Simulation summary

HISS predicts that near-interface N_O with added H in a-SiO2/a-InGaZnO4 (model 2) (1.5 Å into the amorphous InGaZnO4 from interface 1) (remark: one site in one model; the passivant doesn't stay bonded at the defect; includes a wider rearrangement of the stack; an unsure charge correction; its depth differs with its charge; not checked against measurements) has an energy required to remove the H atom to a free neutral atom at fixed defect charge +2 of 4.21 eV.